Compound  Symmetry  expt.  Functional  Result
monoclinic NiP2  -  formation enthalpy -40 kcal/mol (298 K)  r2SCANh  E_f -0.5 eV per atom
TiNbIn2  P4/mmm, No. 123  -  r²SCAN  volumetric mass density 8.05 g/cc; atomisation energy per atom 4.15 eV per atom; electronic DOS g(E_F) 0.50 per eV per atom